Crystal, System, Theory, Remark, Smallest bonded Fe–C distance [angstrom], d_max(Fe–C) [angstrom], Shortest Fe(adsorbate)–Cu(surface) bond length [angstrom], Longest adsorbate–surface Fe–Cu bond [angstrom], Height above the topmost non-hydrogen atom of the adsorbate-free surface [angstrom]
clean (111) surface of copper, "Fe atom (in C4FeO4; bonded to 4 C, and to 3 Cu of the surface) of reacted Fe(CO)5 (split into C4FeO4 (on Cu) and CO (on Cu)), adsorbed at an areal density of 1.14/nm²", r2SCAN+rVV10, other products may be lower, 1.76, 1.82, 2.49, 2.64, 2.1